Simulation summary

orthorhombic CaTiO$_3$(010) deposited on α-CdP$_2$(100)
functional: r²SCAN+rVV10
work of separation W$_{sep}$: 0.824 J/m2
minimum distance across the interface d$_{min}$: 2.25 Å
interface dipole Δ: -0.117 eV

cubic ZnS(110) deposited on cubic ZnSe$_2$(110)
functional: r²SCAN+rVV10
work of separation W$_{sep}$: 0.563 J/m2
minimum distance across the interface d$_{min}$: 2.28 Å
interface dipole Δ: -0.0864 eV

tetragonal SnF$_4$(001) deposited on cubic SrF$_2$(111)
functional: r²SCAN+rVV10
work of separation W$_{sep}$: 0.142 J/m2
minimum distance across the interface d$_{min}$: 2.56 Å
interface dipole Δ: -0.0215 eV

CaFe2O4-type SrY$_2$O$_4$(100) deposited on rhombohedral RbDyS$_2$(0001)
functional: r²SCAN+rVV10
work of separation W$_{sep}$: 0.792 J/m2
minimum distance across the interface d$_{min}$: 2.82 Å
interface dipole Δ: 2.01 eV

perovskite NdScO$_3$(100) deposited on cubic GaAs(110)
functional: r²SCAN+rVV10
work of separation W$_{sep}$: 1.40 J/m2
minimum distance across the interface d$_{min}$: 1.91 Å
interface dipole Δ: -1.14 eV

B2 TiRe(110) deposited on cubic TiRu(110)
functional: r²SCAN+rVV10
work of separation W$_{sep}$: 6.43 J/m2
minimum distance across the interface d$_{min}$: 2.64 Å
contact potential V$_c$: 0.225 eV

cubic YNiBi(110) deposited on tetragonal CuGaSe$_2$(110)
functional: r²SCAN+rVV10
work of separation W$_{sep}$: 1.28 J/m2
minimum distance across the interface d$_{min}$: 2.26 Å
interface dipole Δ: -1.19 eV

tetragonal CaO$_2$(001) deposited on cubic antiperovskite Ca$_3$PN(100)
functional: r²SCAN+rVV10
work of separation W$_{sep}$: 1.66 J/m2
minimum distance across the interface d$_{min}$: 1.76 Å
interface dipole Δ: 0.721 eV